Simulation summary

CoNiSi2 in P21, (10-1) surface, no spin / DFT (PBEsol) / surface energy: 1.6 J/m2
Ti3H in R-3m / DFT (r2SCAN) / bulk modulus: 121 GPa
K2Sn2O3 in I2_13 / r2SCAN+rVV10 / calculated band gap: 1.4 eV
SrCu2GeSe4 in Ama2 / hybrid DFT (HSE06) / calculated band gap: 1.7 eV
EuHgSn2P2 in P-3m1 / r2SCAN+rVV10 (remark: with spin-orbit coupling) / energy above competing phases: 41 meV/atom
Zn2Ga4Se5S3 in P2_1 / r2SCAN+rVV10 / binding energy of a hydrogen-like donor: 29.6 meV / orbital radius of a hydrogen-like donor: 25.5 Å / static permittivity that screens a point charge: 9.5
Nd2YTaN4 in C2/c / DFT (r2SCAN) / energy above competing phases: 40 meV/atom / states at Fermi level: 0.23 per eV per atom
KBa23Co7O36(NO4) in C2 / hybrid DFT (HSE06) (remark: the magnetic order is undecided) / largest atomic moment: 3.05 μB / magnetisation: 0.05 T / lead of parallel spins over the best other order: 0.0 meV per magnetic atom
Lu14Si14O47 in C2/m / DFT (r2SCAN) / formation energy: -3.4 eV/atom
BaRu2SiC in Cmcm / DFT (PBEsol) / density: 7.57 g/cm³ / energy above competing phases: 243 meV/atom / states at Fermi level: 0.79 per eV per atom
CaCuBi in P63/mmc / r2SCAN+rVV10 (remark: with spin-orbit coupling) / energy above competing phases: 70 meV/atom
GeSi7 in Pmma / hybrid DFT (HSE06) / calculated least direct gap: 1.03 eV / calculated band gap with spin-orbit coupling: 1.00 eV
YZrRh2 in Fm-3m, (110) surface / DFT (r2SCAN) / surface energy: 1.2 J/m2
Pd3Al in Pm-3m / DFT (r2SCAN) / magnetic moment: 0.0 μB/atom
Tl3PmCl6 in P2_1/c, H in an interstitial position / the study of a defect in HSE06 (in r2SCAN+rVV10's lattice) (remark: 4f levels left out) / defect's acceptor level by HSE06, above the valence-band top: 2.71 eV / defect's deepest level by HSE06, from the nearer band edge: 2.02 eV / interstitial hydrogen's donor level below the conduction-band bottom, by HSE06: 2.02 eV / formation energy of interstitial H⁺ at the valence-band top, from H2 gas, by HSE06: -0.72 eV
HfSb2O7 in C2/c / DFT (r2SCAN) / bulk modulus: 167 GPa